Computed values

Au4Ca2K(001) slab (I4/mmm) by DFT (PBEsol) => E_vac − E_F 1.6 eV
ZrGe (Fm-3m) by DFT (r2SCAN) => formation energy -0.9 eV per atom